First-principles data

Task: estimate the GGA-PBEsol result for the (110) surface of ZrTiPdIn [P4mm] (10.6 Å film).
Answer: density of states within about 0.2 eV of the Fermi level 0.961 states/eV per atom

Task: estimate the MACE-MPA-0 (machine-learned potential) result for Ga5P3As2 [Cm] (remark: without LO-TO splitting).
Answer: top optical phonon 351 cm-1

Q: What does r²SCAN give for Ge-site Pb (Pb_Ge) (site 3 of 4) in GeSiC [P1] (1 in every 8 substituted)?
A: The substitution energy is 1.3 eV.

Task: estimate the mBEEF result for the (001) surface of rubidium tetrabromoaurate (RbAuBr4) [P21/c] (4.4 Å thick layer) (remark: doubtful: it includes the strain energy of another functional's geometry).
Answer: surface energy 0.1 J/m2

Q: What does MS-PBEl give for the (100) surface of Al5Cu3 [C2/m] (13.9 Å thick layer)?
A: The work function is 4.4 eV.

Task: estimate the GGA-PBEsol result for S-site Te (Te_S) (site 3 of 3) in ZnCd5S5Se [R3] (1 in every 10 substituted).
Answer: substitution energy 0.8 eV

Q: What does r²SCAN give for neutral O in an interstitial position (O_i) in Al3Ga7 [P-1] (30 atoms per supercell) (remark: doubtful)?
A: The density of states within about 0.4 eV of the Fermi level is 0.321 states/eV per atom.

Task: estimate the RS-DDH result for the neutral Cd self-interstitial (Cd_i) in CdBaOSe [P63mc] (32 atoms per supercell) (remark: doubtful).
Answer: theoretical widest gap near the Fermi level 1.469 eV

Q: What does GGA-PBEsol give for PtRu6 [R-3m]?
A: The volume is 14 Å³/atom.

Q: What does GGA-PBEsol give for the (100) surface of CuBiS2 [Fdd2] (5.7 Å film)?
A: The work function is 5.0 eV.

Task: estimate the optB88-vdW result for the (100) surface of Sc5SiSe4 [I4/m] (12.8 Å thick layer) (remark: doubtful: it includes the strain energy of another functional's geometry).
Answer: surface energy 1.1 J/m2

Q: What does WC give for the (100) surface of NiFeCaSi2 [I-4m2] (5.8 Å thick layer)?
A: The net moment is 0.3 μB/atom.

Q: What does LDA+SOC give for a sheet of Ge2SeTe [R3m] (2 layers)?
A: The theoretical band gap is 0.0 eV.

Task: estimate the SevenNet-l3i5 (machine-learned potential) result for Ni9Zr2Y [R-3m].
Answer: energy of formation -0.4 eV/atom

Q: What does GGA-PBEsol give for WRb2ClI4Br [I4mm]?
A: The volume is 36 Å³/atom.

Q: What does r²SCAN give for a neutral Zn-on-Sb antisite defect (Zn_Sb) (4-fold site) in Zn2Cu2Ca3Sb4 [P-3m1] (44 atoms per supercell)?
A: The mean outward shift of the defect site's first shell of neighbours is -0.353 Å and the largest shift of a host atom is 0.879 Å.